When Hf_Al–Y_Al in w-aluminum nitride (charge -1, spin 1, about Cs symmetry, nucleus: N with 3 Al at 1.86 to 1.88 Å, 1 Hf at 2.12 Å and 1 Y at 2.97 Å, 2.12 Å from the atom with the most spin) is calculated with r2SCAN on HSE06 geometries (remark: in a test radical the isotropic part was over 25% off the all-electron value), the isotropic ¹⁴N hyperfine coupling a is 7.24 MHz and the axial ¹⁴N hyperfine coupling b (A∥ = a + 2b) is -0.91 MHz.